Compound  Symmetry  Case  Functional  Remark  Result
Nb₅Cu₃Ba₈O₂₄  No. 38  -  r²SCAN  -  maximum local magnetic moment 0.57 μ_B; μ_0M_s 0.00 T; abs(P(EF)) 0.00 %
GaCo₂BiO₅  No. 29  -  HSE06+D3  -  calculated minimum direct band gap 2.75 eV; crystallographic density Dx 6.89 g/cm3
SrCa2Fe2O5Cl2  I4/mmm  -  r²SCAN  -  maximum local magnetic moment 3.62 μ_B; μ_0M_s 0.00 T; energy of the lowest non-ferromagnetic order relative to the ferromagnetic state -378 meV per magnetic atom
Fe₃Cr₃Ge₂C  No. 38  -  r²SCAN  -  formation energy 0.1 eV per atom
NiSi₂S₅  No. 194  -  r2SCAN+rVV10  -  formation energy -0.4 eV per atom
Zn2Ni2O3(O2)  P63/mmc  -  r2SCAN+U  -  maximum local magnetic moment 1.65 μ_B; μ_0M_s 0.00 T; energy of the lowest non-ferromagnetic order relative to the ferromagnetic state -13 meV per magnetic atom
ZrY₂GeSe₆  No. 11  -  r2SCAN+rVV10  -  crystallographic density Dx 5.32 g/cm3; energy above the convex hull of competing phases 57 meV/atom; E_coh per atom 5.05 eV per atom
c-boron monophosphide  -  (100) surface  r²SCAN  may be polar  surface formation energy 2.4 J/m^2
AlN₂O₆F  No. 43  -  r2SCAN+rVV10  -  formation energy -1.2 eV per atom
CoMn₃Sb₅  No. 36  -  r2SCAN+rVV10  -  mean atomic volume 21 Å3/atom
CuLiO₂  No. 227  start: HSE06  spin-polarised G0W0@HSE06  -  HSE06+G0W0 offset of the lowest empty d level above the conduction band minimum 0.00 eV
Tl2BaGeTe4  P-421c  -  r²SCAN  -  K0 21 GPa